{"compound": "a-In–Ga–Zn–O with cation ratio In:Ga:Zn = 3:1:1", "system": "metal atom (of those within 4 Å) whose 1s level changes most at an O vacancy (charge +2)", "method": "r2SCAN ΔSCF", "remark": "not checked against measurements; a learned potential made the glass; some sites aren't minima in HSE06; some sites include a lasting rearrangement of the glass", "In 3d binding energy shift scatter (1σ, 23 sites where the selected atom is In) [eV]": 0.28}
{"compound": "a-In–Ga–Zn–O with cation ratio In:Ga:Zn = 3:1:2", "system": "nearest metal to an H on metal at an O vacancy holding two H (charge +2)", "method": "r2SCAN ΔSCF", "remark": "not checked against measurements; a learned potential made the glass; some sites include a lasting rearrangement of the glass", "In 3d binding energy shift scatter (1σ, 4 sites where the selected atom is In) [eV]": 0.27}